Computed values

- reactant-side complex (gas-phase oxidative addition, IrH(PF3)3 + HI → IrH2I(PF3)3), spin singlet: ωB97X-D3(BJ) relative entropy at 298 K and 1 bar (vs. separated reactants) -143.6 J/(mol K), Hirshfeld fragment charge (first reactant) -0.23 e
- a-InGaZnO (In:Ga:Zn = 3:1:2), O atom (bonded to 2 In and 2 Zn; 3.23 Å from the defect) at interstitial H (charge +1; as a hydroxyl; nearest metals In at 2.4 Å, In at 2.4 Å, Ga at 2.4 Å, Zn at 2.6 Å and Zn at 3.2 Å): LAK on r²SCAN geometries (remark: such values missed their lab check; a learned potential made the glass) ¹⁷O C_Q -2.15 MHz
- the gas-phase protolysis Hf(CH3O)3I + HI → Hf(CH3O)2I2 + CH3OH: PW6B95-D3(BJ)//ωB97X-D3(BJ) (remark: the same calculation in ωB97M-V missed its lab check on activation energies) enthalpy of the singlet transition state relative to the separated reactants at 298 K -2.2 kJ/mol
- (Zn, Hf) co-doped layered hexagonal GaN with 8.33% Zn and 8.33% Hf on the cation sites, layers held flat, wz (0001) in-plane lattice, ε_∥ = -2%, 1 SQS, Ga40Zn4Hf4N48: r²SCAN+rVV10 effective coordination number of N 3.1, d_mean(N), bond length 1.842 angstrom
- TiN/o-ZrO2/TiN stack in short circuit ((001)-oriented Pca2_1 film, Ti-terminated (111) electrodes), 8 cation planes thick, rock-salt TiN strained to fit the film, abrupt single-domain model, polarization counted from cubic fluorite, with 1/2 H added for each outermost cation at its top interface, polarized away from the top interface, planes counted from the interface that the polarization points away from: r²SCAN+rVV10 (remark: not checked against measurements) cation ⟨q_Bader⟩ in cation layer 7 2.63 e, cation ⟨q_Bader⟩ in cation layer 8 1.90 e
- Sc(10-11) surface (P6_3/mmc, no. 194), 17.6 Å thick slab, relaxed (1×1) surface cell, cleaved between planes 2.10 Å apart, topmost Sc atom: DFT-r2SCAN (remark: a lower, probably false magnetic state was set aside) z − z_bulk (z along the outward surface normal) -0.15 angstrom, displacement parallel to the surface from the ideal bulk site 0.01 angstrom, nearest-neighbour Sc-Sc distance 3.087 angstrom
- Ag at the Σ3 (112)[1-10] symmetric tilt grain boundary (coherent twin) in bcc W, substituting for W, 1.36 solute atoms per nm²: DFT-r2SCAN minimum Ag-W distance 2.71 angstrom, Bader charge on the silver solute -0.54 e, solute-induced expansion normal to the boundary (relative to the clean boundary) 0.00 angstrom
- BN (F-43m, no. 216), carbon-oxygen pair (C_B–O_N), charge +1, spin 1/2, about C3v symmetry, nucleus: O with 3 B at 1.53 Å, part of the defect, 2.16 Å from the atom with the most spin: PBEsol on HSE06 geometries ¹⁷O isotropic hyperfine coupling constant -113 MHz, ¹⁷O anisotropic HFCC A_aniso (A∥ = A_iso + 2A_aniso) -13.6 MHz, ¹⁷O NQCC 6.94 MHz, Voronoi spin population of the atom 0.087 electrons
- monoclinic HfO2, vacancy-vacancy pair (V_Hf–V_O), O sublattice position coordinated by 3 Hf atoms, mean separation 2.08 Å, total spin magnetization 0 μB (charge state -2), 1 μB (charge state -3), metastable state of the -3 defect: HISS (remark: from an extrapolated curve; such values missed their lab check) reorganisation energy λ for q = -3, starting at the q = -2 equilibrium geometry 1.47 eV, Huang–Rhys factor for lattice relaxation after the charge-state change -2 → -3, evaluated in charge state -3 47
- GeSe in the amorphous state, reaction Ge-Se + H2 → Ge-H + H-Se of one molecule with one Ge-Se bond, attack on Ge bonded to 2 Se and 2 Ge at one representative 2.38 Å bond, leaving Se bonded to 2 Ge, 105° bond angle at that Se: r²SCAN+rVV10 (remark: this method missed its lab check on reaction energies; a learned potential made the glass) ΔG of reaction at 25 °C, 1 bar per gas 1.71 eV, ΔG of reaction at 400 °C, 1 bar per gas 2.16 eV, ΔG of reaction at 900 °C, 1 bar per gas 2.74 eV
- Al7BN8 (Cm, no. 8), boron-site niobium (Nb_B), ordered alloy: DD-RSH-CAM ZPL of the conduction-band-to-defect transition (initial charge state +2) 3.02 eV, structural relaxation energy after a defect of charge +2 captures an electron 0.89 eV, mean phonon energy E_ph for capture of an electron by the +2 charge state 96 meV, lower bound on the Huang–Rhys factor S for electron capture in charge state +2 9.3, classical electron capture barrier for charge state +2 1.27 eV, vertical emission energy for radiative electron capture by the +2 state 2.13 eV
- alpha-Al2O3 (R-3c), Mg on Al's site next to N on O's site, charge +2, atom: N with 2 O at 1.49 to 1.50 Å, 2 Al at 2.09 to 2.20 Å and 1 Mg at 2.13 Å, part of the defect: DFT-r2SCAN ground-state q_Bader(N) -0.43 e
- exchange reaction HfI4(g) + SiCl4(g) → HfClI3(g) + SiCl3I(g): ωB97X-D3(BJ) activation entropy at 298 K and 1 bar relative to the separated reactants on the singlet surface -164.6 J/(mol K), zero-point energy correction to the activation enthalpy from separated reactants (singlet pathway) 1.0 kJ/mol
- interstitial H in amorphous In-Sn-Zn oxide (In:Sn:Zn = 4:1:1), charge -1, as a hydroxyl whose O is bonded to In at 2.12 Å, In at 2.22 Å, with the next O 1.55 Å from H: DFT-r2SCAN (remark: a learned potential made the glass; this method's wavenumbers just missed their lab check) O-H stretching frequency in the harmonic approximation 3144 cm-1, bond length d(O-H) 0.990 angstrom, q_Bader(H) 0.61 e
- HF2⁻ attack with Si–N bond breaking at the SiF2-NH site of a SiF2NH(SiH2NH) ring cluster representing silicon nitride in aqueous medium, associative attack at 1 molar etchant, with 3 more water molecules included explicitly: ωB97M-V/SMD//B3LYP-D4 (remark: this method missed its lab check) electronic energy change from the separated reactants to transition state 3 (Si-N bond dissociation) -124.5 kJ/mol, ΔE_el(separated reactants → product complex) -237.3 kJ/mol
- wurtzite GaN (P63mc), Ag on Ga's site, charge -2: DFT-r2SCAN (remark: such values missed their lab check, which had only other elements) initial-state E_B(defective) − E_B(pristine) for Ga 2p, averaged over 3 atoms 3.1 Å from the defect center -0.90 eV, initial-state E_B(defective) − E_B(pristine) for Ga 2p, averaged over 8 atoms 3.2 Å from the defect center -0.94 eV